First-principles data

Calculations on Zr3Nb2MoN6 in P3m1, trigonal with MACE-MPA-0 (machine-learned potential) yield a formation energy of -1.21 eV per atom.
Calculations on ordered Cs0.5K0.5HS in Pm, monoclinic ((100) in-plane biaxial strain of -2%) with optB88-vdW yield a volume of 26.3 Å³ per atom.
Calculations on AuMnO2 in C2/m, monoclinic (lattice fixed to that of AgMnO2) with r²SCAN (remark: without LO-TO splitting) yield a highest zone-center phonon frequency of 626 cm⁻¹.
Calculations on Zr6Ag3Al2In in Cmmm with GGA-PBEsol yield a density of states within about 0.4 eV of the Fermi level of 0.742 states/eV per atom, a highest zone-centre vibration of the computed cell of 290.9 cm⁻¹ and an energy of mixing from Zr2AgAl and Zr2AgIn in the P4/mmm structure of 7.53 meV/atom.
With r2SCAN+SOC, we obtain for Mo4Al in I4/m a density of states within about 0.2 eV of the Fermi level of 0.533 states/eV per atom.
Calculations on ordered CdS0.25Se0.5Te0.25 in R3m, rhombohedral with r²SCAN yield a density of 6.772 g/cm³, a mean distance to the nearest neighbour of 2.835 Å, a lattice constant a of 4.039 Å, a lattice constant c of 39.95 Å and a mean distance from the Cd site to its first shell of neighbours of 2.848 Å.
With EAM (force field), we obtain for Zr2CuPdAl2 in C2/m, monoclinic (remark: without LO-TO splitting) a highest zone-center phonon frequency of 387 cm⁻¹.
With mBJ, we obtain for Na3Ag2AuC6 in C2/m, monoclinic a mean electron effective mass of 0.40 electron masses.
With HSE, we obtain for CuSbTe in C2/c, monoclinic (lattice fixed to that of AuSbTe) a theoretical smallest direct gap of 0.748 eV.
With LDA, we obtain for ordered Mg0.5Zn0.5Se in P-4m2, tetragonal a theoretical smallest direct gap of 1.772 eV.
Calculations on ordered Mg0.25Cd0.75Te0.75S0.25 in Cm, monoclinic with r²SCAN yield a static dielectric constant of 9.6.
Calculations on ordered HfS2Br1.5Cl0.5 in P1, triclinic with HSE06+D3 yield a theoretical band gap of 2.57 eV.
With PET-OMat-S (machine-learned potential), we obtain for RbZnSb in P-6m2 a formation energy of -0.37 eV per atom.
With optB88-vdW, we obtain for Ca2Cu3Sn in R-3m (remark: doubtful: it includes the strain energy of another functional's geometry) a formation energy of -0.28 eV per atom.
With HSE, we obtain for ordered PbZr0.5Hf0.5O3 in R3m, rhombohedral a mean electron effective mass of 0.36 electron masses.
With GGA-PBEsol, we obtain for BaMgCu2Al2 in P-3m1, trigonal (remark: without LO-TO splitting) a highest zone-center phonon frequency of 307 cm⁻¹.
Calculations on ordered TaCuSiAs0.5P0.5 in P4mm, tetragonal with HSE yield a bulk modulus of 160 GPa.
With r²SCAN, we obtain for ordered W0.5Mo0.5Rh in Pmm2, orthorhombic a volume of 14.5 Å³ per atom.
Calculations on Cs2RbRhF6 in R-3, rhombohedral (+2.25% [11-20]/[0001] shear strain) with DD-r2SCANH yield a theoretical smallest direct gap of 8.056 eV.
Calculations on Ag2ZnSnTe4 in I-4, tetragonal ((001) in-plane biaxial strain of +1.5%) with SOGGA yield an energy relative to the unstrained cell of 1.883 meV/atom and a mean in-plane stress, positive in tension of 0.659 GPa.
Calculations on YMoSi in P4/nmm, tetragonal with r²SCAN yield a theoretical band gap of 0.00 eV.
Calculations on K5AuO2S in P4/mmm, tetragonal with GGA-PBEsol yield a volume of 27.0 Å³ per atom.
With GGA-PBEsol, we obtain for Sc4In2YN7 in R3m, rhombohedral a lowest optical phonon at the zone centre (negative if imaginary) of 67.21 cm⁻¹, a mean electronic relative permittivity of 9.858, a mean lattice thermal conductivity at 300 K of 9.774 W/(m K), a lattice thermal conductivity across the c axis at 300 K of 11.15 W/(m K), a lattice thermal conductivity along the c axis at 300 K of 7.021 W/(m K) and a mean lattice thermal conductivity at 300 K with a single isotope of each element of 9.780 W/(m K).
Calculations on Ti6Fe4ZnIn in I4/mmm with AM05 yield a density of states within about 0.4 eV of the Fermi level of 0.740 states/eV per atom.